DFT results

r2SCAN+rVV10 gives TaO<sub>2</sub>(NO<sub>3</sub>) [Pnma] a magnetization M of 0.0 Bohr magnetons per atom. r2SCAN+U predicts that InMoO3 [R3c] has a bulk elastic modulus of 187 GPa. r2SCAN meta-GGA predicts that MgScSbO5 [P21/c] has a mean atomic volume of 11 A^3/atom. r2SCAN+rVV10 predicts that Co2GaTaS6 [P-3m1] has a crystallographic density D<sub>x</sub> of 5.59 g/cm³, an energy above the convex hull of competing phases of 197 meV per atom, a cohesive energy per atom of 4.61 eV atom⁻¹ and a Fermi-level density of states of 0.26 per eV per atom. r2SCAN meta-GGA predicts that LiCu<sub>5</sub>Al<sub>6</sub>Te<sub>12</sub> [P222<sub>1</sub>] has a heat of formation of -0.5 eV atom⁻¹. r2SCAN meta-GGA predicts that Ce<sub>2</sub>MnSe<sub>4</sub> [Pc] has a heat of formation of -1.8 eV atom⁻¹. the Wannier-Mott model (on r2SCAN's masses and permittivity) predicts that γ-GaSe [R3m] (remark: by the Wannier-Mott model) has a calculated E<sub>b</sub> of the optical-gap exciton of 0.02 eV. r2SCAN meta-GGA predicts that the (101) surface of chalcopyrite CdSiAs2 [I-42d] has a surface energy σ of 0.8 J/m2. r2SCAN+rVV10 gives hexagonal barium zirconium selenide [P6<sub>3</sub>/mmc] a mean atomic volume of 28 A^3/atom. r2SCAN meta-GGA gives Ca<sub>3</sub>AlAs<sub>3</sub> [Pnma] a mean atomic volume of 25 A^3/atom. r2SCANh predicts that MnCoAs [F-43m] has a crystallographic density D<sub>x</sub> of 6.67 g/cm³. r2SCAN+U gives BeV<sub>4</sub>O<sub>9</sub> [P4/n] a shear modulus of 69 GPa and a Young's modulus E of 176 GPa. r2SCAN meta-GGA gives PtGaAlO<sub>5</sub> [P-1] a mean atomic volume of 10 A^3/atom. r2SCAN meta-GGA predicts that MgZnBeO<sub>3</sub> [C2/c] has a crystallographic density D<sub>x</sub> of 4.04 g/cm³, an energy above the convex hull of competing phases of 98 meV per atom and a cohesive energy per atom of 5.01 eV atom⁻¹. r2SCAN+rVV10 gives AuGeP [Cc] a mean atomic volume of 20 A^3/atom. r2SCAN+U predicts that Mn<sub>2</sub>IrO<sub>6</sub> [P4<sub>2</sub>/mnm] has a maximum on-site magnetic moment of 2.94 μ_B, a magnetization of 0.65 T, a magnitude of the spin polarization at the Fermi level of 100 % and an E(lowest non-FM order) − E(FM) of 31 meV per magnetic atom. r2SCAN meta-GGA predicts that AgScIr<sub>2</sub>O<sub>6</sub> [C2/m] has a crystallographic density D<sub>x</sub> of 8.88 g/cm³, an energy above the convex hull of competing phases of 49 meV per atom, a cohesive energy per atom of 5.34 eV atom⁻¹ and a Fermi-level density of states of 0.33 per eV per atom. r2SCAN+rVV10 gives BaSrPb<sub>2</sub>Sn<sub>2</sub> [P2/m] a heat of formation of -0.6 eV atom⁻¹. r2SCAN meta-GGA gives Fe<sub>3</sub>PtAl<sub>3</sub>Si [R3] a mean atomic volume of 13 A^3/atom. r2SCAN+rVV10 predicts that Mg2NiP2 [P63/mmc] has a magnetization M of 0.1 Bohr magnetons per atom. r2SCAN meta-GGA predicts that ZnMn<sub>3</sub>O<sub>4</sub> [I-42m] has a magnetization M of 0.0 Bohr magnetons per atom. r2SCAN meta-GGA gives LaNbO [P4/nmm] a mean atomic volume of 18 A^3/atom. r2SCAN+U gives Ni2IrO5 [P-1] a heat of formation of -0.9 eV atom⁻¹. r2SCAN meta-GGA predicts that SrCu<sub>6</sub>O<sub>8</sub> [Fm-3m] has a crystallographic density D<sub>x</sub> of 4.96 g/cm³, an energy above the convex hull of competing phases of 155 meV per atom, a cohesive energy per atom of 4.13 eV atom⁻¹ and a Fermi-level density of states of 0.33 per eV per atom.